Simulation summary

| formula | symmetry | case | functional | volume of the crystal at 700 K from ab initio molecular dynamics [A^3/atom] |
|---|---|---|---|---|
| Zr₁₂Sn₂TcSiO₃₂ | Fmm2 | temperature: 700, phases: crystal | r²SCAN | 11.40 |